{"formula": "Ca3Cu2Zn2P4", "sg": "P-3m1", "case": "-1.5% uniaxial strain along [0001]", "xc": "r2SCAN+rVV10", "calculated min. direct gap [eV]": 0.539}
{"formula": "Sc2NbB6", "sg": "P6/mmm, No. 191", "xc": "PBEsol+DMFT", "calculated energy band gap [eV]": 0.00}